| Compound | Case | Theory | Remark | Result |
|---|---|---|---|---|
| glassy Ga2O3 | O atom (bonded to 3 Ga; 3.87 Å from the defect) at an O vacancy holding one H (charge -1; as H on metal; the missing O was bonded to 3 Ga; nearest metals Ga at 1.5 Å, Ga at 1.7 Å, Ga at 2.2 Å, Ga at 2.9 Å and Ga at 3.4 Å) | HSE06 on r2SCAN geometries | such values missed their lab check; a learned potential made the glass; metals trap two of the electrons, and in HSE06 such forms are almost never as stable as charge +1; includes a lasting rearrangement of the glass | ¹⁷O QCC (C_Q) 5.35 MHz |
| gaseous SiF3(NHMe)⁺ | doublet, cation of: trifluoro(methylamino)silane | ωB97X-D3(BJ) | - | zero-point vibrational energy (ZPVE) 1.716 eV |
| Si(nPr)Cl3 adsorbed on amorphous Si2N2O with 1.7 NH2, 3.4 OH and 3.4 NH per nm² | not dissociated, surface concentration 0.85E14 cm-2 | r2SCAN+rVV10 | one small patch, and a learned potential made the glass; the surface is metastable, as it has a lower form | E_def(surface) 0.02 eV; distortion energy of the adsorbate, E_dist,ads 0.01 eV; E_int between the deformed adsorbate and surface -0.67 eV; nonlocal correlation contribution to the adsorption energy (dispersion) -0.42 eV |
| dissociation of adsorbed AlH2Br into adsorbed AlH2 and an adsorbed Br atom on Al-terminated γ-TiAl(110) | - | harmonic transition-state theory on optB88-vdW//rev-vdW-DF2 | the same calculation in rev-vdW-DF2 missed its lab check on barriers | log₁₀(k_−1/s⁻¹), reverse step, per site with θ = 1 for each reacting adsorbate, T = 300 °C 11.7; log10 of the reaction probability per incident gas molecule at 300 °C 0.0 |
| aminated m-HfO2(001) (3.8 μ-NH2 and 3.8 μ-OH per nm²) | reaction O-H* + SiMe3(NMe2) → O-SiMe3* + HNMe2 (SiMe3(NMe2) = (dimethylamino)trimethylsilane), in-plane cell area 1.06 nm² | r2SCAN+rVV10 | not checked against measurements; the slab has a lower form | reaction energy from the separated reactants to the adsorbed products -0.12 eV; E(separated products) − E(separated reactants) 0.29 eV; energy of desorption of the volatile product 0.41 eV |
| adsorbed H2S on a dried amorphous SiO2 surface having strained, exposed Si atoms and 1.4 free OH groups per nm² | not dissociated, surface concentration 0.69E14 cm-2 | r2SCAN+rVV10 | one small patch, and a learned potential made the glass; the surface is metastable, as it has a lower form | net Bader charge of the adsorbate 0.09 e; vacuum level shift ΔE_vac due to adsorption -0.65 eV |
| N_O defect in a-In-Ga-Zn-O with a cation ratio of In:Ga:Zn = 4:1:1 | at an O site with original In–O bond lengths of 2.11, 2.11 and 2.11 Å | r²SCAN | a learned potential made the glass; not checked against measurements, and a related check on crystals missed; one site in one model; may include the glass's own relaxation | charge-state transition level (+1/−1) referenced to the VBM 0.37 eV |
| AlHCl⁻ formation by gas-phase elimination of atomic H from AlH2Cl⁻ | - | ωB97M-V//ωB97X-D3(BJ) | not checked against measurements | dissociation energy at 0 K 2.45 eV |
| gas-phase reaction GeH3(NiPr2) → GeH3 + NiPr2 | - | PBE0-D3(BJ) | not checked against measurements | bond dissociation enthalpy (BDE) at 298 K 272.8 kJ/mol; entropy change of the reaction at 298 K and 1 bar 175 J/(mol K) |
| gaseous HfH(iPr)3⁺ | doublet, rearranged, cation of: hydridotriisopropylhafnium | ωB97X-D3(BJ) | - | Hirshfeld partial charge on hafnium 0.56 e; Hirshfeld spin population ρ_spin(Hf) 0.16 |
| coincidence interface of Rh(111) with bcc Ta(110) | coincidence lattice with 6:5 surface cells, θ = 19.5°, ε(Ta) = -0.4%, -2.4% | GGA-PBEsol | not checked against measurements; an idealized interface | W_sep for cleavage within the Rh, interfacial Rh layer left on the interface 3.85 J/m2 |
| Pca2₁ HfO2 with Y on 6.25% and Ta on 6.25% of the cation sites | (001) film, in-plane biaxial strain -2%, a single quasi-random Hf28Y2Ta2O64 configuration | GGA-PBEsol | not checked against measurements | tr(ε^S)/3 (static, relative) 21.4; ε⊥ (static, normal to the film plane, fixed strain) 22.0; one third of the trace of the optical dielectric tensor 5.18; long-axis (a) static dielectric constant, strain-clamped 19.1; static dielectric constant along b at fixed strain 23.0; static dielectric tensor component ε33 at fixed strain, with 3 along the polar axis c 22.0 |
| gas-phase reaction AlH3(NMe3) → AlH3 + NMe3 | - | a collision-limit estimate on ωB97M-V//PBE0-D3(BJ) | not checked against measurements | log10 k∞ (s⁻¹), upper bound, 200 °C 2.8; log10 k∞ (s⁻¹), upper bound, 300 °C 5.3; log10 k∞ (s⁻¹), upper bound, 400 °C 7.1 |
| sulfur interstitial in the subsurface region of Mo(110) | S in its lowest-energy position at 2.15–4.3 Å depth, 1.8 atoms nm⁻² | rev-vdW-DF2 | metastable, as a structure with a displaced host atom lies over 1 eV lower | lowest of three vibrational eigenfrequencies with only the S atom free to move 313 1/cm; intermediate frequency among the three frozen-host vibrational modes of the sulfur atom 390 1/cm; highest of three vibrational eigenfrequencies with only the S atom free to move 610 1/cm |
| amorphous In-Ga-Zn-O (In:Ga:Zn = 2:1:1) | O atom (neighbours Zn at 1.96 Å (which has 5 O), Zn at 1.96 Å (4 O), In at 2.18 Å (6 O), In at 2.33 Å (5 O); 2.32 Å from the defect) at interstitial H (charge 0; as H on metal; nearest metals Zn at 1.7 Å, In at 2.1 Å, Zn at 2.6 Å, In at 2.8 Å and In at 3.0 Å) | r²SCAN | a learned potential made the glass; the structure isn't a minimum in HSE06; this form is never the stable one in HSE06 | isotropic ¹⁷O hyperfine constant a_iso -29.1 MHz; ¹⁷O hyperfine tensor eigenvalue closest to zero -4.0 MHz; principal ¹⁷O hyperfine coupling constant of intermediate magnitude -4.1 MHz; largest-magnitude principal value of the ¹⁷O hyperfine tensor -79.2 MHz |
| C incorporated interstitially at the interface of a commensurate heterostructure of tetragonal MoSi2(110) and Ta-terminated WC-type TaN(0001) | A = 0.71 nm² per solute, coincidence lattice of 4:9 surface meshes, azimuthal rotation 0.1°, TaN strained by 2.8% and 2.5% | r²SCAN | not checked against measurements; an idealized interface, with no sites tried inside the TaN; a lower, rearranged form isn't counted; the host has moments that may be an artifact; the conductor would break within itself first | E_seg^FS, interstitial solute from bulk MoSi2 to the TaN fracture surface (negative = bound) -5.44 eV |